DFT results

We ran PBEsol on the band of the bend of OH bonded to Si (mixed with the Si-O stretch of OH bonded to Si; motion of the slab's own bonds; the higher in wavenumber of 2 such; 4 modes per cell) at the reacting site before the step O-SiMe3* + BCl3 → O-BCl2* + SiMe3Cl (earlier: SiMe3(NMe2) binds at O-H and loses NMe2 as HNMe2) on SiO2(101) (α-cristobalite, 4.9 single silanols/nm²) (simulation cell of 1.6 nm²) (remark: not checked against measurements) and found that its infrared intensity (per cell, field normal to the surface) is 47 km/mol.